First-principles data

ordered CdSb₀.₇₅As₀.₂₅ [P2₁], temperature: 300
functional: derived from AMSET without the carriers' screening of phonons (r2SCAN's bands fitted to HSE06's, with spin-orbit coupling), and from the phonons' Boltzmann equation (r2SCAN+rVV10)
p-type zT_max at 600 K with κ_lat extrapolated from 300 K: 1.09

As₄CdIn₆Se₄ [F4̄3m], temperature: 300
functional: derived from AMSET without the carriers' screening of phonons (r2SCAN's bands fitted to HSE06's, with spin-orbit coupling), and from the phonons' Boltzmann equation (r2SCAN+rVV10)
p-type zT_max at 600 K with κ_lat extrapolated from 300 K: 0.27

Ag2ZnSnTe4 [I-4], temperature: 300
functional: derived from AMSET without the carriers' screening of phonons (r2SCAN's bands fitted to HSE06's, with spin-orbit coupling), and from the phonons' Boltzmann equation (r2SCAN)
p-type zT_max at 600 K with κ_lat extrapolated from 300 K: 0.94

Cd₂HgSb₄Zn [Pc]
functional: derived from AMSET without the carriers' screening of phonons (r2SCAN's bands fitted to HSE06's, with spin-orbit coupling), and from the phonons' Boltzmann equation (r2SCAN)
p-type zT_max at 600 K with κ_lat extrapolated from 300 K: 1.74